Computed values

## bare (110)-oriented tantalum surface, surface Ta atom (bonded to H and 10 Ta, and to Si of the adsorbate; level with the adsorbate-free surface's top heavy atom; one of 3 alike) beside reacted SiH4 (split into SiH (on Ta) and 3 × H (on Ta)), adsorbate coverage of 0.81 per nm²
r2SCAN ΔSCF on r2SCAN+rVV10 geometries results
remark: its lab check passed, but had no case like this; other products may be lower
Ta 4f7/2 BE (vs. E$_F$, one-point calibration to experiment): 21.81 eV
ΔE$_B$(Ta 4f7/2) relative to the substrate line: 0.24 eV
ΔBE_initial(Ta 4f7/2) vs. substrate peak: 0.23 eV
Ta 4f7/2 final-state shift vs. the substrate line: 0.01 eV

## TaN(100) (cubic, clean, distorted), surface Ta atom (bonded to 5 N and H, and to C of the adsorbate; 0.6 Å below the adsorbate-free surface's top heavy atom) beside intact adsorbed AlMe2(OiPr), adsorbate coverage of 0.65 per nm²
PBEsol ΔSCF on r2SCAN+rVV10 geometries results
remark: its lab check passed, but had no case like this; the thin slab distorts; the surface is metastable, as it has a lower form; the slab is probably too thin, so it may be 0.4 eV off; its calibration, in a metal, may not carry over
Ta 4f7/2 BE (vs. E$_F$, one-point calibration to experiment): 23.71 eV